Calculated properties

Formula, Symmetry, Case, Method, Remark, Result
monoclinic HfO₂(1̄11) hydroxylated to 2.3 bridged and 2.3 terminal OH groups/nm², -, "N atom (bonded to 2 C and Si; accepting an H bond from O) of intact adsorbed SiMe2(NMe2)2, surface concentration Γ = 0.76 nm⁻²", PBEsol ΔSCF on r2SCAN+rVV10 geometries, not checked against measurements, N 1s core-level shift with respect to N bound to 2 C and Si in gaseous bis(dimethylamino)dimethylsilane 0.12 eV
β-Si3N4, P63/m, "Re on Si's site, charge -1, atom: N with 2 Si at 1.66 to 1.67 Å and 1 Re at 1.99 Å, 2.0 Å from the defect", HSE06 ΔSCF on r2SCAN geometries, such values missed their lab check, ΔE_B(N 1s) relative to the same site in the perfect lattice -1.61 eV; N 1s core-level binding energy shift relative to the average over N sites in the perfect crystal -1.51 eV
α-cristobalite SiO2(101) with 4.9 single silanols per nm², -, "N atom (in C9H17N2O3Zr; bonded to 2 C and Zr; accepting an H bond from O; one of 2 alike) of the adsorbed product of the step O-Zr(C5H5)(NMe2)2* + O3 → O-Zr(C5H5)(NMe2)(NMeCH2-OOOH)* (earlier: ZrCp(NMe2)3 binds at O-H and loses NMe2 as HNMe2), coverage 0.61 per nm²", r2SCAN ΔSCF on r2SCAN+rVV10 geometries, not checked against measurements; the product may have lower forms, N 1s core-level shift relative to N bonded to 2 C and Zr in gas-phase ZrCp(NMe2)3 0.78 eV; initial-state part of the N 1s shift (relative to N bonded to 2 C and Zr in gaseous ZrCp(NMe2)3) 1.27 eV; final-state (screening) part of the N 1s shift (relative to N bonded to 2 C and Zr in gaseous ZrCp(NMe2)3) -0.49 eV